* CH3CH2O adsorbed on CO-precovered Ir(111) with 7.8 CO per nm², 1.03 nm² cell: RPBE//rev-vdW-DF2 (remark: the same calculation in rev-vdW-DF2 missed its lab check on clean surfaces) formation energy E_f with respect to gaseous CH4, H2O and H2 3.22 eV, ΔΔE_ads vs. clean surface (positive = weaker binding) 0.58 eV